Sc2Ni2Sn (space group P4/mbm), (100) surface, 10.7 Å film / PW91 / workfunction: 2.75 eV